First-principles data

- the gas-phase ligand exchange MoO2Br2 + SiH2I2 → MoO2BrI + SiH2BrI: ωB97X-D3(BJ) r(Mo–Br) of the reacting bond in the first reactant 2.38 Å, Mayer bond order of the first reactant's reacting molybdenum–bromine bond 1.03, q_Hirshfeld(Mo) in the first reactant 0.83 e, Si–I bond length (reacting bond, second reactant) 2.41 Å, Mayer bond order of the second reactant's reacting silicon–iodine bond 1.18, Hirshfeld partial charge on the Si atom of the second reactant 0.24 e